DFT results

Compound  Space group  Theory  Remark  K$_{2}$HgCl$_{4}$–K$_{2}$HgBr$_{4}$ mixing energy (C2/m endmembers as reference) [meV per atom]
K$_{2}$HgBr$_{2}$Cl$_{2}$  #12  PBEsol  doubtful: the cell and its end members may not have kept one structure  2.185